First-principles data

Compound  Space group  Method  in-plane strain for the best simple symmetry-conserving match to (001)-oriented GaAs [%]
cubic Mg4Zn4TeS7  F-43m  DFT (r2SCAN)  0.8